Simulation summary

orthorhombic ordered CdS0.6Te0.4 (Imm2) by Stillinger-Weber (force field) => arithmetic mean of the Voigt and Reuss shear moduli 29.24 GPa, Hill-averaged Young's modulus 73.82 GPa, Poisson's ratio (Hill) 0.262, aggregate compressional wave velocity V_P 4.107 km s⁻¹, speed of sound (shear waves, polycrystal) 2.331 km s⁻¹, Debye temperature (elastic) 253.5 K